Simulation summary

- VSn3S7Se in P3m1: LDA magnetization M 0.09 Bohr magnetons per atom
- tetragonal Sr3CuFe2O6 in P4/mmm, under biaxial strain of -0.8% in the (001) plane: PBEsol magnetization M 0.48 Bohr magnetons per atom